Calculated properties

Within rSCAN, CoNi₂Si₃Ge₃ [Imm2] (remark: doubtful: it includes the strain energy of another functional's geometry) is found to have a formation energy referenced to the Immm phases of CoNi₂Si₆ and CoNi₂Ge₆ of 43.45 meV per atom.